Compound, Symmetry, Method, Electron work function [eV]
Sc2Ru4SnTe (112), "P4/mmm, tetragonal", r²SCAN, 4.02